Computed values

| Compound | Space group | System | Theory | Remark | Result |
|---|---|---|---|---|---|
| orthorhombic ordered Hf<sub>0.5</sub>Zr<sub>1.5</sub>NbZn<sub>3</sub> | Cmm2, No. 35 | - | PBE+SOC | - | calculated bandgap 0.00 eV |
| orthorhombic ordered Rb<sub>0.5</sub>K<sub>0.5</sub>AlF<sub>4</sub> | Cmmm, No. 65 | silicon at the aluminum position, sublattice concentration 1/4 | DFT-r2SCAN | doubtful: it includes the strain energy of another functional's geometry | substitution energy E<sub>sub</sub> 6.59 eV |
| trigonal Hf<sub>3</sub>TaNb<sub>2</sub>C<sub>6</sub> | P-3m1, No. 164 | neutral hafnium vacancy (site 1 of 2), 36-atom supercell, referenced to the pure elements | DFT-PBE | - | E<sub>form</sub> 6.41 eV |
| In2GaP2As | P3m1 | Te substituting for P (next to 3 Ga and 1 In), 12.5% Te | DFT (LDA) | - | calculated HOMO-LUMO energy gap ΔE<sub>HL</sub> 0.000 eV |
| monoclinic Bi<sub>2</sub>SeS<sub>2</sub> | Pm, No. 6 | - | PET-OMat-S+D3(BJ) (machine-learned potential) | - | cell volume per atom 26.5 Å³ per atom |
| BaSrHfSnO6 | I-4 | - | DFT-HSE06 | - | calculated bandgap 5.81 eV |
| tetragonal ordered InAs<sub>0.5</sub>P<sub>0.5</sub> | P-4m2, No. 115 | - | PBE+D3(BJ) | - | Γ-point frequency of the computational cell's topmost phonon branch 308.5 cm-1; E<sub>mix</sub> (ref. InAs and InP, both F-43m) 6.529 meV per atom |
| δ′-NbN | P6<sub>3</sub>/mmc, No. 194 | neutral nitrogen vacancy, N-rich limit, 36-atom supercell | PET-OMAD-S (machine-learned potential) | - | E<sub>form</sub> 2.37 eV |
| Li2CoTiO4 | C2/m | - | rigid-ion Morse (force field) | - | lowest zone-centre optic mode frequency (negative when imaginary) 158.5 cm-1 |
| orthorhombic ZrTi<sub>2</sub>N<sub>3</sub> | Immm, No. 71 | - | MACE-MPA-0 (machine-learned potential) | without LO-TO splitting | highest optical phonon frequency at Γ 543 cm-1 |
| geversite (PtSb<sub>2</sub>) | - | neutral antimony antisite on the platinum site, 48-atom supercell | DFT-r2SCAN | - | N(E) within ~0.4 eV of E<sub>F</sub> 0.182 states/eV per atom |
| Au2O | Pn-3m | neutral Au interstitial, 24-atom cell, Au-rich | DFT (LDA) | doubtful: it includes the strain energy of another functional's geometry | E<sub>form</sub> 0.86 eV |